Crystal  System  Functional  Smallest bond length d(Ga–As) [Å]  Longest Ga–As bond [Å]  Bond length between surface Ga and adsorbate Cl [Å]
clean GaAs(110)  surface Ga atom (bonded to 3 As, and to Cl of the adsorbate; 0.5 Å below the adsorbate-free surface's top heavy atom) beside intact adsorbed ZrCl4, at a coverage of 0.74/nm²  r2SCAN+rVV10  2.43  2.44  2.58